First-principles data

1. TiNbCo4 [#91]: r²SCAN (remark: doubtful) mass per unit volume 8.212 g/cm^3, mean distance to the closest neighbouring atom 2.500 angstrom, cell parameter a 6.728 angstrom, cell length c 6.727 angstrom
2. Ba2SnOS3 [#71]: GGA-PBEsol lowest optical phonon frequency at Γ (imaginary shown as negative) -67.21 cm⁻¹
3. Ir5Sn2 [P4/mmm]: mBEEF V/N 16.5 Å³/atom
4. Mo2WCo5Ni4 [#25], at a pressure of 2 GPa: r²SCAN density of states within about 0.4 eV of the Fermi energy 1.089 states/eV per atom
5. SbGaO2Se [#99]: GGA-PBEsol n(193 nm) 1.613, extinction coefficient at 193 nm 2.045, mean long-wavelength refractive index 3.039
6. LiZrPdTl [P-43m]: DFT-LDA calculated band gap 0.00 eV
7. La2YO2 [I4/mmm], +3.6% uniaxial strain along [100]: r²SCAN V/N 30.0 Å³/atom
8. In6O3N2 [#12]: r²SCAN V/N 15.1 Å³/atom
9. Tl2RhF6 [#225], uniaxially strained by -3% along [110], zero transverse strain: GGA-PBEsol (remark: doubtful: the cells may differ in a second way, such as a distortion that only some of them made, so their differences needn't come from the stated change) calculated band gap 0.00 eV
10. calcium metavanadate [#162]: r²SCAN enthalpy of formation -2.77 eV atom⁻¹; vs expt.: CaV2O6 (C2/m): formation enthalpy -2329.3 kJ/mol (single crystal, 298 K)
11. yttrium hexaboride [#221]: DFT-LDA density of states within about 0.2 eV of the Fermi energy 0.118 states/eV per atom
12. SrPS4 [#2]: evGW0@r2SCAN calculated band gap 3.85 eV
13. Fe3Pd3Mn2 [Pmmm], +1.6% biaxial strain in the (001) plane, other dimensions held: r²SCAN (remark: not the ground state) density of states within about 0.2 eV of the Fermi energy 0.587 states/eV per atom, spin polarization near EF -56.83 %, largest atomic spin magnetic moment 4.010 μ_B, strain-induced change in total energy 7.223 meV/atom, mean biaxial stress (tension positive) 4.979 GPa
14. PbVS3 [#36], magnetic moments reversed on every other (100) plane: LC-ωPBE largest atomic spin magnetic moment 1.088 μ_B
15. LiZnCl3 [#36]: r2SCAN+D3(BJ) average electron effective mass 0.48 m_0
16. HfZrNb2O8 [Cm]: SevenNet-0 (machine-learned potential) (remark: without LO-TO splitting) top zone-centre optical mode 673 cm⁻¹